Simulation summary

[rev-vdW-DF2] CH3CC(O)CHC adsorbed on Ru(0001) (remark: this method missed its lab check): formation energy taking CH₄(g), H₂O(g) and H₂(g) as reference states = 4.68 eV